Compound & Symmetry & System & Method & Result \\
\hline
SnGe$_{11}$ & C222, #21 & under biaxial strain of -0.5% in the (010) plane & PBEsol & cell volume per atom 23.7 Å3/atom \\
Na$_2$IrF$_6$ & P-31m, #162 & 2.5 GPa & r2SCAN & max. atomic spin moment m$_s$ 0.601 μ_B \\
In$_2$S$_2$Te & Immm, #71 & cell parameters taken from Sc$_2$S$_2$Te & r2SCAN & density of states within about 0.2 eV of the Fermi energy 0.105 states/eV per atom \\
BaFeSO$_6$ & P312, #149 & - & LDA & max. atomic spin moment m$_s$ 1.634 μ_B \\